{"formula": "SrCaAuSb", "sg": "I-4m2, tetragonal", "xc": "r2SCAN+D3(BJ)-ATM", "mixing enthalpy with respect to Fm-3m Sr2AuSb and Fm-3m Ca2AuSb [meV per atom]": 15.61}